AgMn3N in #115, -2% biaxial strain in the (001) plane / PET-OMat-S (machine-learned potential) (remark: doubtful) / energy relative to the unstrained cell: 5.451 meV/atom / mean in-plane stress, positive in tension: -3.314 GPa
Cd2S3SeZn2 in #156, +0.5% biaxial strain in the (0001) plane / MACE-MPA-0 (machine-learned potential) / energy relative to the unstrained cell: 0.359 meV/atom / mean in-plane stress, positive in tension: 0.475 GPa
Pd3PtRu2Si3 in #38, +2% biaxial strain in the (001) plane, other dimensions held / MACE-MPA-0 (machine-learned potential) / energy relative to the unstrained cell: 13.61 meV/atom / mean in-plane stress, positive in tension: 7.338 GPa
Hf2ZrNiSi4 in Pm, -1% uniaxial strain along [010] / MACE-MPA-0 (machine-learned potential) / energy relative to the unstrained cell: 0.760 meV/atom / uniaxial stress, positive in tension: -1.510 GPa